With GGA-PBEsol, we obtain for a (010)-oriented monoclinic SiGe₂N₄ surface (space group P2₁/m) (6.0 Å thin film) an electron affinity of 4.88 eV.
Calculations on Ge substituting for In (site 1 of 3) in In3BAs2Sb2 (space group P1) (1 in 12) with r2SCAN meta-GGA yield a calculated gap between filled and empty levels of 0.000 eV.